DFT results

r²SCAN+rVV10 with HSE06 band edges run on magnesium germanium nitride (010)/zinc silicon nitride (010) finished: VBM of MgGeN2 relative to ZnSiN2 = -0.121 eV, CBM of MgGeN2 relative to ZnSiN2 = -0.834 eV
r²SCAN+rVV10 with HSE06 band edges run on strontium nitride iodide (10-14)/molybdenum diselenide (0001) finished: VBM of Sr2NI relative to MoSe2 = 0.554 eV, CBM of Sr2NI relative to MoSe2 = 1.95 eV
r²SCAN+rVV10 with HSE06 band edges run on gadolinium aluminate (100)/yttrium orthoferrite (100) (remark: 4f levels left out) finished: VBM of GdAlO3 relative to YFeO3 = -0.777 eV, CBM of GdAlO3 relative to YFeO3 = 2.43 eV
r²SCAN+rVV10 with HSE06 band edges run on magnesium oxide (100)/Cu2HgSiTe4(001) finished: VBM of MgO relative to Cu2HgSiTe4 = -2.78 eV, CBM of MgO relative to Cu2HgSiTe4 = 3.22 eV
r²SCAN+rVV10 with HSE06 band edges run on magnesium bromide (0001)/tin monoxide (001) finished: VBM of MgBr2 relative to SnO = -3.55 eV, CBM of MgBr2 relative to SnO = 1.67 eV
r²SCAN+rVV10 with HSE06 band edges run on trigonal silica(10-10)/Bi2MoO6(120) finished: VBM of SiO2 relative to Bi2MoO6 = -1.16 eV, CBM of SiO2 relative to Bi2MoO6 = 3.66 eV
r²SCAN+rVV10 with HSE06 band edges run on barium hydride chloride (001)/SrZrN2(10-14) finished: VBM of BaHCl relative to SrZrN2 = -2.67 eV, CBM of BaHCl relative to SrZrN2 = 0.612 eV
r²SCAN+rVV10 with HSE06 band edges run on cubic cadmium sulfide (110)/arsenic trisulfide (010), coincidence cell 2 finished: VBM of CdS relative to As2S3 = -0.205 eV, CBM of CdS relative to As2S3 = -0.799 eV
r²SCAN+rVV10 with HSE06 band edges run on lead fluoride (110)/gallium antimonide (110) finished: VBM of PbF2 relative to GaSb = -3.78 eV, CBM of PbF2 relative to GaSb = 1.03 eV
r²SCAN+rVV10 with HSE06 band edges run on magnesium oxide (100)/indium monoselenide (0001) [P63/mmc] finished: VBM of MgO relative to InSe = -0.509 eV, CBM of MgO relative to InSe = 5.06 eV
r²SCAN+rVV10 with HSE06 band edges run on indium phosphide (100)/iron diarsenide (101) finished: VBM of InP relative to FeAs2 = -0.444 eV, CBM of InP relative to FeAs2 = -0.386 eV
r²SCAN+rVV10 with HSE06 band edges run on cadmium fluoride (111)/InGaO3(0001) finished: VBM of CdF2 relative to InGaO3 = -2.53 eV, CBM of CdF2 relative to InGaO3 = -0.599 eV
r²SCAN+rVV10 with HSE06 band edges run on calcium fluoride (111)/rubidium trisulfide (110) finished: VBM of CaF2 relative to Rb2S3 = -5.40 eV, CBM of CaF2 relative to Rb2S3 = 1.70 eV
r²SCAN+rVV10 with HSE06 band edges run on magnesium chloride (0001)/BaMg2Sb2(0001) finished: VBM of MgCl2 relative to BaMg2Sb2 = -5.25 eV, CBM of MgCl2 relative to BaMg2Sb2 = 0.583 eV
r²SCAN+rVV10 with HSE06 band edges run on Ia-3 Sc2O3(100) on P63mc CdS(11-20) finished: VBM of Sc2O3 relative to CdS = -0.890 eV, CBM of Sc2O3 relative to CdS = 2.60 eV
r²SCAN+rVV10 with HSE06 band edges run on magnesium fluoride (101)/SrN2O6(111), coincidence cell 2 finished: VBM of MgF2 relative to SrN2O6 = -1.70 eV, CBM of MgF2 relative to SrN2O6 = 2.15 eV